| compound | symmetry | case | method | ¹⁷O hyperfine coupling (Axx + Ayy + Azz)/3 [MHz] | ¹⁷O dipolar hyperfine coupling T (A∥ = a_iso + 2T) [MHz] | ¹⁷O quadrupolar coupling constant CQ [MHz] | electric field gradient asymmetry parameter | Voronoi spin population of the atom [electrons] | s-orbital spin population in the atom's PAW sphere [electrons] |
|---|---|---|---|---|---|---|---|---|---|
| monoclinic zirconia | P2₁/c | Hf-Nb pair (HfZr–NbZr), charge -1, spin 1, about C1 symmetry, nucleus: O with 2 Zr at 2.01 to 2.09 Å and 1 Nb at 2.14 Å, 2.14 Å from the atom with the most spin | HSE | 3.30 | -1.36 | -1.40 | 0.40 | 0.069 | -0.001 |